Simulation summary

| Crystal | Space group | Functional | Shear modulus [GPa] | Young's modulus [GPa] | Poisson ratio | Density [g/cm³] | Hydrostatic bulk modulus [GPa] | Universal anisotropy index |
|---|---|---|---|---|---|---|---|---|
| hexagonal InPd2Sb | #187 | r2SCAN | 30.3 | 83.6 | 0.38 | 9.23 | 115 | 2.6 |